Crystal, Space group, Functional, Remark, Energy of mixing from HgZn2Se3 and HgCd2Se3 in the Cc structure [meV/atom]
Hg2ZnCd3Se6, P1, r2SCAN+SOC, doubtful: it includes the strain energy of another functional's geometry, 4.050